DFT results

We ran GGA-PBEsol on AcCs₂S₄Y in P2/m, no. 10 and found that its static relative permittivity is 14.
We ran r2SCAN+rVV10 on CsHfIO6 in Imma and found that its frequency of the lowest-lying optical mode is 45 cm⁻¹ and its highest Γ-point phonon frequency including LO–TO splitting is 866 cm⁻¹.
When Ag₂I₂PbSe in R3m, no. 160 is calculated with r²SCAN, the formation energy from the elements is -0.4 eV per atom.
We ran r²SCAN on ordered Rb₀.₂₅K₀.₇₅Te in P6̄m2, no. 187 and found that its magnetization M is 0.0 Bohr magnetons per atom.
We ran G₀W₀@r2SCAN (with r2SCAN's spin-orbit coupling added) on Ba2NH in R-3m and found that its calculated spin-orbit-corrected G0W0 minimum direct gap is 2.31 eV and its calculated energy of the minimum direct gap above E_g in G₀W₀ with SO coupling is 0.04 eV.
When tetragonal As₂BaNi₂ in I4/mmm, no. 139 is calculated with r²SCAN, the width of the hyperbolic energy window is 0.00 eV, the chroma is 7, the CIE L* is 65, the CIELAB red–green component is 2, the b* is 7 and the lowest of the three principal plasma energies is 2.68 eV.
Experimentally, CaCuO2 (P4/mmm) has a band gap of 1.5 eV. When CaCuO2 in P4/mmm is calculated with r²SCAN, the calculated bandgap energy is 0.2 eV.
We ran HSE on Li2(NO2)(NO3) in C2 and found that its calculated bandgap energy is 4.2 eV.
When SrGa2Si2 in I4/mmm is calculated with r²SCAN, the magnetization M is 0.0 Bohr magnetons per atom.
We ran r2SCAN, of the electrons alone, at long wavelengths on ClCsF₆Sb₂ in Imm2, no. 44 and found that its Δn is 0.254 and its index of refraction (n) is 1.718.
We ran r²SCAN on defect chalcopyrite zinc selenogallate and found that its magnetization M is 0.0 Bohr magnetons per atom.
When SrPd3Zn2 in P6/mmm is calculated with GGA-PBEsol, the density is 8.34 g cm⁻³ and the density of states at the Fermi level is 0.28 per eV per atom.
We ran r2SCAN+rVV10 on AuScO2 in R-3m and found that its magnetization M is 0.0 Bohr magnetons per atom.
We ran r2SCAN with spin-orbit coupling on Br₂Cl₄Cu₃Ga in P31m, no. 157 and found that its energy gap from the r2SCAN meta-GGA with spin-orbit interaction is 1.47 eV.
When AlCdSSb in R3m, no. 160 is calculated with r2SCAN+rVV10, the atomic volume is 27 Å3/atom.
We ran r²SCAN on LiPt₂Zn in P4/mmm, no. 123 and found that its density is 14.43 g cm⁻³, its cohesive energy is 4.21 eV per atom and its density of states at the Fermi level is 0.267 per eV per atom.